Calculated properties

| Crystal | Space group | Theory | Remark | Result |
|---|---|---|---|---|
| monoclinic ordered MgZn2Sb0.5As1.5 | Cm | DFT-LDA | doubtful: it includes the strain energy of another functional's geometry | formation enthalpy -0.23 eV per atom |
| trigonal WTi5C3 | P3m1 | r2SCAN+SOC | doubtful | density of electronic states g(E) within roughly 0.2 eV on either side of the Fermi level 0.710 states/eV per atom |
| triclinic ordered In0.5Ga0.5Se0.5Te0.5 | P1 | AFQMC | - | cohesive energy of the solid 3.095 eV per atom |
| trigonal FeInCaF6 | P3m1 | SevenNet-0 (machine-learned potential) | - | cell volume per atom 15.7 A^3/atom |